Crystal, Case, Theory, Remark, Log10 of the rate constant of molecular desorption in s⁻¹ (150 °C), Log10 of the rate constant of molecular desorption in s⁻¹ (250 °C), Log10 of the rate constant of molecular desorption in s⁻¹ (350 °C), Log10 of the rate constant of molecular desorption in s⁻¹ (450 °C)
a-SiO2 slab with 4.1 surface OH per nm², "H2 adsorbed on a full inhibitor layer of 1,2,4-triazole (bound by triazole + OH* → C2H2N3* + H2O; 3.4 per nm²), 1.45 nm² supercell", transition-state theory on HSE06-D3(BJ)//r2SCAN+rVV10, r2SCAN+rVV10 missed its lab check on layers' densities and losses; one patch of a glass that a learned potential made; the slab has a lower form, 12.7, 12.8, 12.8, 12.9
1 ML H(fcc)/Ru(0001), "H2 adsorbed, 1.01 nm² supercell", transition-state theory on optB88-vdW//r2SCAN+rVV10, not checked against measurements, 11.6, 11.5, 11.5, 11.4